Task: estimate the optB88-vdW result for a neutral copper-on-magnesium antisite defect in CuAgIrY3Mg3 (P3, trigonal) (27-atom cell).
Answer: density of states within about 0.4 eV of the Fermi level 0.747 states/eV per atom

Task: estimate the HISS result for a neutral C interstitial in RuIrO4 (Cmmm) (24-atom cell).
Answer: density of states within about 0.4 eV of the Fermi level 0.245 states/eV per atom

Task: estimate the r2SCAN result for In substituting for Sn in NbSn2S6 (C2/m) (1 in 12) (remark: doubtful: the cells may differ in a second way, such as a distortion that only some of them made, so their differences needn't come from the stated change).
Answer: density of states within about 0.4 eV of the Fermi level 0.235 states/eV per atom

Q: What does OFR2 give for Cr3RhS6 (R-3, rhombohedral)?
A: The density of states within about 0.4 eV of the Fermi level is 0.320 states/eV per atom, the spin polarisation near the Fermi level is 39.70 % and the largest spin moment on one atom is 2.674 μB.

Task: estimate the LDA result for a substitutional arsenic impurity in gold (1 in 27).
Answer: density of states within about 0.4 eV of the Fermi level 0.238 states/eV per atom

Task: estimate the HSE06 result for a neutral rhodium vacancy defect in PdRh2 (P-3m1, trigonal) (27-atom cell).
Answer: density of states within about 0.4 eV of the Fermi level 1.032 states/eV per atom

Task: estimate the HSE03 result for Zr2Ni2Ag (P4/mbm).
Answer: density of states within about 0.4 eV of the Fermi level 0.580 states/eV per atom

Q: What does optB88-vdW give for substitutional copper on the gold site in Zn3Au4Ti (P4/mmm, tetragonal) (1 in 16)?
A: The density of states within about 0.4 eV of the Fermi level is 0.506 states/eV per atom.

Q: What does HSE06 give for Pt substituting for Ir (10-fold site) in ZrIrSn (P-62c) (1 in 12)?
A: The density of states within about 0.4 eV of the Fermi level is 0.259 states/eV per atom.

Task: estimate the OFR2 result for a neutral Pt vacancy (site 2 of 5) in Mg3Pt12Ag (P4/mmm) (32-atom cell).
Answer: density of states within about 0.4 eV of the Fermi level 0.775 states/eV per atom

Q: What does HISS give for Al5InN5As (P3m1, trigonal)?
A: The density of states within about 0.4 eV of the Fermi level is 0.059 states/eV per atom.

Q: What does r2SCAN+SOC give for substitutional magnesium on the tin site (next to 10 Nb and 2 Ta) in Sn3Nb10Ta2As (Pmmm, orthorhombic) (1 in 6)?
A: The density of states within about 0.4 eV of the Fermi level is 0.975 states/eV per atom.

Q: What does HSE03 give for Co3Fe5B8 (Pm, monoclinic)?
A: The density of states within about 0.4 eV of the Fermi level is 0.286 states/eV per atom, the spin polarisation near the Fermi level is -25.29 % and the largest spin moment on one atom is 2.623 μB.

Q: What does r2SCAN give for a neutral In-on-Mn antisite (next to 4 Co and 4 Mn) in Mn2CoIn (F-43m) (32-atom cell) (remark: doubtful: the run may have ended in a false, metastable or unconverged electronic or spin state)?
A: The density of states within about 0.4 eV of the Fermi level is 0.638 states/eV per atom, the spin polarisation near the Fermi level is -26.06 %, the net spin moment of the cell is 12.56 μB and the largest spin moment on one atom is 4.143 μB.

Task: estimate the HSE12s result for substitutional yttrium on the titanium site in Rh3Ti (Pm-3m, cubic) (25% Y).
Answer: density of states within about 0.4 eV of the Fermi level 0.594 states/eV per atom

Q: What does AM05 give for AlPtCaBa (R3m, rhombohedral)?
A: The density of states within about 0.4 eV of the Fermi level is 0.848 states/eV per atom.